Calculated properties

* orthorhombic ordered Zr2Se0.75S0.25 (Imm2): r2SCAN meta-GGA formation energy -1.08 eV per atom